adsorbate-free Mo(110), band of the C-H stretch of CH3 bonded to Mo and Si (the higher in wavenumber of 2 such; 2 modes per cell) at the reacting site before the step Cl* + SiMe3* → SiMe3Cl (earlier: SiMe3Cl dissociates at its bond to Cl), supercell cross-section 1.1 nm²
functional: rev-vdW-DF2
remark: not checked against measurements
integrated IR absorption intensity per cell, polarised along the surface normal: 6.0 km/mol

bare Rh(111), band of the rock of NH2 bonded to two Rh (2 modes per cell) at the reacting site after the step N2H4 → NH2* + NH2* (N2H4 dissociates at its N-N bond), 1.0 nm² cell
functional: rev-vdW-DF2
remark: not checked against measurements; the product may have lower forms
integrated IR absorption intensity per cell, polarised along the surface normal: 0.0 km/mol

otherwise H-passivated (110) surface of Si, band of the Ge-Si stretch of SiH bonded to two Cl and Ge (one mode per cell) at the reacting site after the step SiHCl3(g) → SiHCl2* + Cl* (at two bonded surface atoms (bare Ge and bare Ge)), supercell cross-section 1.3 nm²
functional: PBEsol
remark: not checked against measurements; the product may have lower forms; rough, from few k-points
IR intensity per cell summed over both in-plane directions: 4.6 km/mol

adsorbate-free Ru(0001), band of the umbrella of CH3 bonded to C (one mode per cell) at the reacting site before the step Et* → CH2=CH2* + H* (earlier: Et is adsorbed alone), supercell cross-section 1.0 nm²
functional: PBEsol
remark: not checked against measurements
integrated IR absorption intensity per cell, polarised along the surface normal: 1.8 km/mol

surface-hydroxylated α-Al2O3(0001) with bridge-bonded OH at an areal density of 15.3 nm⁻², band of the twist of CH2 bonded to two C (one mode per cell) at the reacting site after the step O-H* + Si(nPr)Cl3 → O-Si(nPr)Cl2* + HCl, supercell cross-section 1.4 nm²
functional: PBEsol
remark: not checked against measurements; the product may have lower forms; rough, from few k-points
IR intensity per cell summed over both in-plane directions: 1.8 km/mol

amorphous SiO2 slab bearing 4.1 OH per square nanometer of surface, band of the bend of OH bonded to Si (mixed with the Si-O stretch of OH bonded to Si; the lower in wavenumber of 2 such; one mode per cell) at the reacting site after the step O-H* + SiMe3(NMe2) → O-SiMe2(NMe2)* + CH4, supercell cross-section 1.5 nm²
functional: PBEsol
remark: not checked against measurements; one small patch, and a learned potential made the glass; the product may have lower forms
integrated IR absorption intensity per cell, polarised along the surface normal: 14 km/mol

OH-covered monoclinic HfO2(-111) (2.3 terminal OH nm⁻², 2.3 bridging OH nm⁻²), band of the C-C stretch of CH bonded to two C and Hf (the lower in wavenumber of 2 such; 2 modes per cell) at the reacting site after the step O-H* + HfCp2Cl2 → O-Hf(C5H5)2Cl* + HCl, supercell cross-section 1.3 nm²
functional: PBEsol
remark: not checked against measurements; the product may have lower forms
integrated IR absorption intensity per cell, polarised along the surface normal: 0.4 km/mol

adsorbate-free Cu(110), band of the Mo-O stretch of O bonded to two Cu and Mo (one mode per cell) at the reacting site after the step MoO2Cl2 → MoO2Cl* + Cl*, supercell cross-section 1.1 nm²
functional: PBEsol
remark: not checked against measurements; the product may have lower forms
integrated IR absorption intensity per cell, polarised along the surface normal: 1.5 km/mol

1 ML Si/Ge(001)-2×1, otherwise H-covered, band of the bend of SiH bonded to two Ge (the higher in wavenumber of 2 such; one mode per cell) at the reacting site after the step Cl* + H* → HCl(g) (with both atoms from the first of two neighbouring top atoms that aren't dimerised (SiH-Cl and SiH-H); each site atom also has an outer H), supercell cross-section 2.6 nm²
functional: r²SCAN+rVV10
remark: not checked against measurements; the product may have lower forms
integrated IR absorption intensity per cell, polarised along the surface normal: 0.0 km/mol

amorphous InGaZnO4 slab bearing 6.9 OH per square nanometer of surface, band of the skeletal bend at Al bonded to four O (mixed with the Ga-O stretch of O bonded to Al, Ga and Zn; the higher in wavenumber of 2 such; one mode per cell) at the reacting site after the step O-AlMe(OiPr)* + H2O → O-Al(OH)(OiPr)* + CH4 (earlier: AlMe2(OiPr) monomer binds at O-H and loses Me as CH4), supercell cross-section 1.2 nm²
functional: rev-vdW-DF2
remark: not checked against measurements; one small patch, and a learned potential made the glass; the product may have lower forms; less sure, as it couples to atoms that were held
integrated IR absorption intensity per cell, polarised along the surface normal: 32 km/mol

β-Si3N4(0001) with 6.0 NH2 and 6.0 NH per nm², band of the antisymmetric Si-N stretch of NH bonded to two Si (one mode per cell) at the reacting site before the step Ru(chd)(CO)3 → Ru(chd)(CO)2* + CO (chd = 1,3-cyclohexadiene), 1.5 nm² cell
functional: rev-vdW-DF2
remark: not checked against measurements; less sure, as it couples to atoms that were held
integrated IR absorption intensity per cell, polarised along the surface normal: 3.2 km/mol

Ir(111), with a quarter layer of O in fcc hollows (2×2), band of the rock of CH3 bonded to Pt (mixed with the bend of CH bonded to two C and Pt; 6 modes per cell) at the reacting site after the step Pt(MeCp)Me3 → C9H15Pt* + H* (Pt(MeCp)Me3 dissociates at a C-H bond of the ring's methyl), 1.0 nm² cell
functional: PBEsol
remark: not checked against measurements; the product may have lower forms
integrated IR absorption intensity per cell, polarised along the surface normal: 12 km/mol